Calculated properties

r²SCAN+rVV10 run on Bi₂Sr₉Te₆ (#63) finished: density = 4.93 g/cm³, energy above competing phases = 66 meV/atom, cohesive energy = 3.91 eV/atom